At the r²SCAN+SOC level, Zn2Sc2Zr (space group I4/mmm, tetragonal) shows a volume of 19.8 Å³/atom.
According to r2SCAN, CaGa2SiPN3 (space group Cm, monoclinic) has a volume of 13.8 Å³/atom.
According to r²SCAN+rVV10, Y2LuGaO (space group P4/mmm) (at 15 GPa) has a volume of 17.6 Å³/atom.
At the HISS level, Ga4Al3NP6 (space group R3m, rhombohedral) shows a volume of 18.7 Å³/atom.
At the LDA+U level, ecandrewsite (ZnTiO3) (biaxially strained by +1.2% in the (0001) plane) shows a volume of 10.2 Å³/atom.
According to r2SCAN, WCuAl (space group P3112) has a volume of 14.2 Å³/atom.
At the vdW-DF2 level, Cu4Zr2Se3S3 (space group Cm) shows a volume of 23.3 Å³/atom.
At the PET-OMAD-S (machine-learned potential) level, Ta3MoAl2C2 (space group P3m1) shows a volume of 13.9 Å³/atom.
At the BEEF-vdW level, Sr2LaNbO6 (space group C2/m, monoclinic) shows a volume of 15.6 Å³/atom.
At the HSE06 level, Ta8MnMo (space group P-1, triclinic) shows a volume of 17.1 Å³/atom.
At the r2SCAN level, ordered LiAlS0.5Se1.5 (space group C2, monoclinic) shows a volume of 22.3 Å³/atom.
According to HISS+SOC, ordered ZnSe0.5Te0.5 (space group P3m1, trigonal) has a volume of 25.6 Å³/atom.